Simulation summary

Task: estimate the DFT (PBE) result for CdMgZn2Te4 (space group Pmm2) (+1.5% uniaxial strain along [010]).
Answer: volume 32.6 A^3/atom

Q: What does DFT (PBE) give for BeCu$_4$O$_6$ (space group R$\bar{3}$m) (remark: doubtful)?
A: The average DOS within approximately ±0.4 eV of the Fermi level is 0.468 states/eV per atom and the max. atomic spin moment m$_s$ is 0.503 μ_B.

Task: estimate the r2SCAN meta-GGA result for cryolite-type Na$_3$LuF$_6$.
Answer: average nearest-neighbor distance at the 6-coordinate Lu site 2.137 Å

Experimentally, unstrained SrTiO3 (cubic perovskite, Pm-3m) has a band gap of 3.25 eV.
Task: estimate the GW (G₀W₀@PBE) result for cubic SrTiO$_3$ (+2% biaxial strain in the (110) plane, other dimensions held).
Answer: calculated VBM–CBM gap 3.00 eV